Simulation summary

amorphous oxide of In and Ga in the atomic ratio 2:1, In atom (bonded to 6 O; 3.62 Å from the defect) at an O vacancy holding two H (charge 0; as two H on metals; the missing O was bonded to 1 In and 2 Ga; nearest metals Ga at 2.0 Å, Ga at 2.1 Å, In at 2.4 Å, In at 2.9 Å and Ga at 3.6 Å)
functional: LAK on r2SCAN geometries
remark: such values missed their lab check, which had only other elements; a learned potential made the glass; the sign means little, as η is near 1
C_Q(¹¹⁵In): -232 MHz

amorphous In2O3, In atom (bonded to 5 O and 1 H; to 5 O without the defect; 2.02 Å from the defect) at interstitial H (charge -1; as H on metal; nearest metals In at 1.8 Å, In at 2.0 Å, In at 2.9 Å, In at 3.1 Å and In at 3.1 Å)
functional: DFT-r2SCAN
remark: such values missed their lab check, which had only other elements; a learned potential made the glass; usually not the lowest form at this charge; includes a lasting rearrangement of the glass
C_Q(¹¹⁵In): 224 MHz
EFG asymmetry parameter η: 0.34

amorphous oxide of In and Ga in the atomic ratio 1:1, In atom (bonded to 5 O at 2.08 to 2.17 Å), undefected host, quenched structure no. 8
functional: HSE06 on r2SCAN geometries
remark: such values missed their lab check, which had only other elements; a learned potential made the glass
C_Q(¹¹⁵In): 180 MHz

amorphous oxide of In and Zn in the atomic ratio 2:1, In atom (neighbours O at 2.06, 2.09, 2.11, 2.20, 2.35 and 2.35 Å; nearest metal In at 2.99 Å; 2.77 Å from the defect) at interstitial H (charge +1; as a hydroxyl; nearest metals Zn at 2.4 Å, In at 2.8 Å, In at 2.8 Å, In at 2.9 Å and In at 3.2 Å)
functional: HSE06 on r2SCAN geometries
remark: such values missed their lab check, which had only other elements; a learned potential made the glass
C_Q(¹¹⁵In): -243 MHz
EFG asymmetry parameter η: 0.41

amorphous In-Zn oxide (In:Zn = 5:1), In atom (bonded to 5 O and 1 H; to 6 O without the defect; 2.00 Å from the defect) at an O vacancy with one H 2.8 Å away (charge -1; as H on metal; the missing O was bonded to 2 In and 1 Zn; the metals nearest to the vacant site are In at 1.8 Å, Zn at 1.9 Å, In at 2.5 Å, Zn at 2.7 Å and In at 3.6 Å)
functional: HSE06 on r2SCAN geometries
remark: such values missed their lab check, which had only other elements; a learned potential made the glass; it may ionize in a larger cell; metals trap two of the electrons, and in HSE06 such forms are almost never as stable as charge +1; the sign means little, as η is near 1
C_Q(¹¹⁵In): -105 MHz

amorphous indium gallium zinc oxide with an atomic ratio of In:Ga:Zn = 2:3:1, In atom (neighbours O at 2.07, 2.08, 2.23, 2.23, 2.29 and 2.32 Å; nearest metal Ga at 3.00 Å; 2.61 Å from the defect) at interstitial H (charge +1; as a hydroxyl; nearest metals Ga at 2.5 Å, In at 2.6 Å, In at 2.6 Å, In at 2.8 Å and Zn at 3.2 Å)
functional: DFT-r2SCAN
remark: such values missed their lab check, which had only other elements; a learned potential made the glass; includes a lasting rearrangement of the glass
C_Q(¹¹⁵In): -310 MHz
EFG asymmetry parameter η: 0.24

amorphous oxide of In and Ga in the atomic ratio 1:5, In atom (with a share of the trapped electrons; neighbours O at 2.15, 2.20, 2.33 and 2.34 Å; nearest metal Ga at 2.62 Å; 2.82 Å from the defect) at interstitial H (charge -1; as a hydroxyl; nearest metals Ga at 2.3 Å, Ga at 2.7 Å, Ga at 2.7 Å, Ga at 2.7 Å and In at 2.8 Å)
functional: HSE06 on r2SCAN geometries
remark: such values missed their lab check, which had only other elements; a learned potential made the glass; metals trap two of the electrons, and in HSE06 such forms are almost never as stable as charge +1; includes a lasting rearrangement of the glass
C_Q(¹¹⁵In): -506 MHz
EFG asymmetry parameter η: 0.20

amorphous indium gallium zinc oxide with an atomic ratio of In:Ga:Zn = 5:1:3, In atom (bonded to 6 O; 3.57 Å from the defect) at interstitial H (charge -1; as H on metal; nearest metals In at 2.0 Å, In at 2.0 Å, Zn at 2.6 Å, Zn at 3.0 Å and Ga at 3.2 Å)
functional: LAK on r2SCAN geometries
remark: such values missed their lab check, which had only other elements; a learned potential made the glass; usually not the lowest form at this charge; the sign means little, as η is near 1
C_Q(¹¹⁵In): 139 MHz

amorphous oxide of In and Ga in the atomic ratio 3:1, In atom (bonded to 6 O; 3.75 Å from the defect) at an O vacancy holding one H (charge -1; as H on metal; the missing O was bonded to 4 In; nearest metals In at 1.7 Å, In at 2.3 Å, In at 2.4 Å, In at 2.7 Å and In at 3.2 Å)
functional: DFT-r2SCAN
remark: such values missed their lab check, which had only other elements; a learned potential made the glass; it may ionize in a larger cell; metals trap two of the electrons, and in HSE06 such forms are almost never as stable as charge +1
C_Q(¹¹⁵In): 173 MHz
EFG asymmetry parameter η: 0.18

amorphous oxide of In and Zn in the atomic ratio 1:1, In atom (bonded to 6 O at 2.14 to 2.29 Å), undefected host, quenched structure no. 6
functional: DFT-r2SCAN
remark: such values missed their lab check, which had only other elements; a learned potential made the glass
C_Q(¹¹⁵In): -77 MHz
EFG asymmetry parameter η: 0.26

amorphous indium gallium zinc oxide with an atomic ratio of In:Ga:Zn = 2:1:2, In atom (bonded to 5 O; 3.99 Å from the defect) at interstitial H (charge +1; as a hydroxyl; nearest metals Zn at 2.5 Å, In at 2.6 Å, In at 2.7 Å, Zn at 2.9 Å and In at 3.1 Å)
functional: LAK on r2SCAN geometries
remark: such values missed their lab check, which had only other elements; a learned potential made the glass
C_Q(¹¹⁵In): -199 MHz

amorphous oxide of In and Ga in the atomic ratio 1:2, In atom (bonded to 6 O at 2.05 to 2.36 Å), undefected host, quenched structure no. 8
functional: HSE06 on r2SCAN geometries
remark: such values missed their lab check, which had only other elements; a learned potential made the glass
C_Q(¹¹⁵In): -368 MHz